DFT results

| formula | symmetry | theory | unsigned longitudinal piezoelectric modulus d in the c direction [pC/N] |
|---|---|---|---|
| hexagonal Mg2Cr3O8 | P6_3mc, hexagonal | r2SCAN, for one domain at 0 K | 3.0 |